First-principles data

Q: What does r2SCAN give for MgB2N2 (R-3m)?
A: The net magnetic moment μ is 0.00 μB/atom.

Task: estimate the r2SCAN result for InKO2 (Pbca).
Answer: calculated band-gap energy 2.30 eV

Q: What does DD-r²SCANH with spin-orbit coupling give for Lu2O3 (Ia-3)?
A: The energy by which the lowest direct gap exceeds the band gap with the DD-r2SCANH functional is 0.00 eV.

As measured, Fe2O3 (corundum, R-3c) has a smallest direct gap of 2.58 eV (photoelectrochemical spectral response). As measured, Fe2O3 (rhombohedral, R-3c) has a density of 5.2749 g/cm³ (300 K).
Q: What does HSE06 give for post-perovskite Fe2O3?
A: The calculated min. direct gap is 2.70 eV, the D_calc is 5.59 g/cm3 and the energy above the convex hull of competing phases is 190 meV/atom.

Q: What does PBEsol give for BaCoGa6 (P4/mmm)?
A: The net magnetic moment μ is 0.00 μB/atom.

Q: What does r2SCAN give for Rh2SiAs (Pmn21)?
A: The D_calc is 8.72 g/cm3, the energy above the convex hull of competing phases is 40 meV/atom, the cohesive energy per atom is 5.31 eV atom⁻¹ and the total DOS at the Fermi energy is 0.15 per eV per atom.

Task: estimate the HSE06 result for TaLi3Cs4As4 (I-42m).
Answer: calculated min. direct gap 2.25 eV

Task: estimate the r2SCAN result for NiTb4Li (Cmc21).
Answer: D_calc 7.42 g/cm3 and total DOS at the Fermi energy 0.71 per eV per atom

Q: What does r2SCAN give for the (105) surface of Pd3Cu2 (I4/mmm)?
A: The energy of fluorine adsorption with the regularized-restored SCAN (r²SCAN) functional is -0.02 eV.

Task: estimate the r2SCAN result for Ga2InTi6(132) surface (C2/m).
Answer: E_vac − EF 4.16 eV

Q: What does r2SCAN give for Co3W2Si (P63/mmc)?
A: The current spin polarization (I_maj − I_min)/(I_maj + I_min) is 17 %, the ωp,min over all directions is 2.66 eV, the free-carrier plasma frequency along the direction where it is highest is 3.32 eV, the ρ × λ is 14.0 10⁻¹⁶ Ω m², the ρ × λ (best axis) is 11.4 10⁻¹⁶ Ω m² and the ρλ along the worst axis is 15.9 10⁻¹⁶ Ω m².

Q: What does r²SCAN+U give for TiHfNiO5 (Pnma)?
A: The cell volume per atom is 12.2 Å^3/atom.

Q: What does HSE06 give for MgO2H2 (Fd-3m)?
A: The calculated min. direct gap is 5.42 eV.

Task: estimate the r2SCAN result for Be10Zn3S13 (P63).
Answer: net magnetic moment μ 0.00 μB/atom

Task: estimate the r²SCAN+rVV10 result for AlGa2InO6 (Pna21).
Answer: cell volume per atom 10.7 Å^3/atom

Q: What does PBEsol give for Nb6O (C2/m)?
A: The formation energy is -0.58 eV atom⁻¹.